First-principles data

With PBEsol, we obtain for AuInSn2 [P4/mmm] (remark: without LO-TO splitting) a highest Γ-point phonon frequency of 112 cm^-1.
Calculations on ScAlO3 [R3c] with rigid-ion Morse (force field) (remark: without LO-TO splitting) yield a highest Γ-point phonon frequency of 827 cm^-1.
Calculations on LaY [P-6m2] with LDA (remark: without LO-TO splitting) yield a highest Γ-point phonon frequency of 104 cm^-1.
Calculations on SnGeSi4 [Imm2] with PET-OMAD-S (machine-learned potential) (remark: without LO-TO splitting) yield a highest Γ-point phonon frequency of 457 cm^-1.
With PBEsol, we obtain for Ba2PtAuAs2 [P-6m2] (remark: without LO-TO splitting) a highest Γ-point phonon frequency of 191 cm^-1.
With PBE, we obtain for Fe5Ni [Cmmm] (remark: without LO-TO splitting) a highest Γ-point phonon frequency of 298 cm^-1.
With PBE+D3(BJ), we obtain for Mg2ClBr3 [P2/m] (remark: without LO-TO splitting) a highest Γ-point phonon frequency of 322 cm^-1.
Calculations on Sn2GeSe6 [C2/m] with MACE-MPA-0+D3(BJ) (machine-learned potential) (remark: without LO-TO splitting) yield a highest Γ-point phonon frequency of 213 cm^-1.
Calculations on In3Ga2P3As2 [Imm2] with LDA (remark: without LO-TO splitting) yield a highest Γ-point phonon frequency of 345 cm^-1.
With PBE, we obtain for AgPb [Pm-3m] (remark: without LO-TO splitting) a highest Γ-point phonon frequency of 73 cm^-1.
With PBEsol, we obtain for MoGeSi [I4mm] (remark: without LO-TO splitting) a highest Γ-point phonon frequency of 362 cm^-1.
Calculations on Li3Ga2AlO6 [C2/m] with LDA (remark: without LO-TO splitting) yield a highest Γ-point phonon frequency of 678 cm^-1.
With PET-OMat-S+D3(BJ) (machine-learned potential), we obtain for Ga4AlP2As3 [R3m] (remark: without LO-TO splitting) a highest Γ-point phonon frequency of 441 cm^-1.
With PET-OMAD-S (machine-learned potential), we obtain for CsTlClBr [P4mm] (remark: without LO-TO splitting) a highest Γ-point phonon frequency of 121 cm^-1.
Calculations on Ti2CSi [Pmc21] with PET-OMat-S (machine-learned potential) (remark: without LO-TO splitting) yield a highest Γ-point phonon frequency of 509 cm^-1.
Calculations on Na3HF2 [C2/m] with PET-MAD-S 1.6 (machine-learned potential) (remark: without LO-TO splitting) yield a highest Γ-point phonon frequency of 845 cm^-1.